Computed values

Formula; Case; Theory; Remark; Coverage-induced shift of the transition-state energy from its clean-surface value, both relative to the gas phase [eV]
(CH3)3CNH2(a) → CH3C(CH2)(CH3)NH2(a) + H(a) on Ru(0001) precovered with 1.3 1,5-COD/nm²; 1.59 nm² cell, cod: 1,5-cyclooctadiene; r2SCAN+rVV10//rev-vdW-DF2; "the same calculation in rev-vdW-DF2 missed its lab check on clean surfaces' barriers; the clean surface's cell may differ in width"; 0.40
the reaction Mo(CH2CHCH2)Cp(CO)2* → MoCp(CO)2* + CH2CHCH2* on Mo(110) precovered with 4.6 O per nm²; 1.75 nm² cell; RPBE//rev-vdW-DF2; the clean surface's value is doubtful; 0.87
reaction Ir(C2H4)2(Cp)* → Ir(C2H4)2* + (Cp)* on Ir(111) precovered with 3.7 NH per nm²; in-plane cell area 1.61 nm²; rev-vdW-DF2; "this method missed its lab check on clean surfaces' barriers; the layer has a lower arrangement that the search missed; the search may have missed a lower arrangement of the layer; a lower path, on which other bonds change too, may exist; the clean surface's value is doubtful; the saddle is mainly another motion than the bond's breaking; it binds differently on the clean surface"; 1.25
reaction Rh(C2H4)2(acac)* → Rh(CH3C(O)CHC(CH2)O)(C2H4)2* + H* on Rh(211) precovered with 11.2 B per nm²; 1.78 nm² cell, acac: acetylacetonate; r2SCAN+rVV10//rev-vdW-DF2; "the same calculation in rev-vdW-DF2 missed its lab check on clean surfaces' barriers; the slab's lower magnetic state isn't used; it binds differently on the clean surface"; 0.42